First-principles data

RPBE ΔSCF on r2SCAN+rVV10 geometries run on clean C54 TiSi2(001) surface, Se atom (bonded to 2 H, and to Ti of the surface) of intact adsorbed H2Se, surface coverage 0.64 nm⁻² (remark: its lab check passed, but had no case like this; the thin slab distorts; the surface is metastable, as it has a lower form; its calibration, in a metal, may not carry over; at best metastable, as a reacted form is lower) finished: BE(Se 3d5/2) relative to the Fermi edge with single-line experimental calibration = 56.28 eV
r2SCAN ΔSCF on r2SCAN+rVV10 geometries run on pristine (0001) facet of α-phase Al2O3, Se atom (bonded to 2 H, and to Al of the surface) of intact adsorbed H2Se, surface coverage 0.73 nm⁻² (remark: its lab check passed, but had no case like this; its calibration, in a metal, may not carry over; at best metastable, as a reacted form is lower) finished: Se 3d5/2 core-level binding energy (CLBE, from the surface's pre-adsorption vacuum level, aligned to one measured peak) = 62.06 eV